{"formula": "monoclinic ordered Ba₀.₅Sr₀.₅Tl₂S₂", "sg": "P2/m", "xc": "DFT-LDA", "directionally averaged hole effective mass (harmonic mean) [m0]": 0.322}
{"formula": "orthorhombic ordered MgS₀.₂₅Se₀.₇₅", "sg": "Amm2", "case": "+3.6% (001) biaxial strain", "xc": "r²SCAN", "directionally averaged hole effective mass (harmonic mean) [m0]": 0.639, "E_strain [meV atom⁻¹]": 8.831, "average in-plane normal stress (+ tensile, − compressive) [GPa]": 1.495}
{"formula": "monoclinic C₄H₆N₆O₃", "sg": "C2/c", "case": "at 3 GPa", "xc": "r²SCAN+D3(BJ)", "remark": "doubtful", "directionally averaged hole effective mass (harmonic mean) [m0]": 3.289}
{"formula": "triclinic BaSbH", "sg": "P1", "case": "+1.5% (010) biaxial strain", "xc": "r²SCAN", "directionally averaged hole effective mass (harmonic mean) [m0]": 0.569}
{"formula": "Mg2SrUO6", "sg": "R-3", "xc": "PBEsol+U+D4", "remark": "doubtful", "directionally averaged hole effective mass (harmonic mean) [m0]": 2.776}
{"formula": "tetragonal Ca₅Bi₂O₂", "sg": "P4/mmm", "xc": "GGA-PBEsol", "directionally averaged hole effective mass (harmonic mean) [m0]": 0.172}
{"formula": "cubic strontium aluminum niobate", "sg": "Fm3̄m", "xc": "r²SCAN+rVV10", "remark": "doubtful", "directionally averaged hole effective mass (harmonic mean) [m0]": 1.154}
{"formula": "monoclinic LaCN₂Cl", "sg": "P2₁/m", "case": "-3.6% (001) biaxial strain", "xc": "revTPSS", "remark": "doubtful", "directionally averaged hole effective mass (harmonic mean) [m0]": 1.726}